Computed values

compound & symmetry & case & method & remark & PL FWHM (300 K, electron capture, initial charge 0) [eV] \\
\hline
LiSi2N3 & Cmc21, no. 36 & aluminum atom occupying a silicon lattice site (Al_Si) & r2SCAN with HSE06 band edges & further charges may be stable & 0.69 \\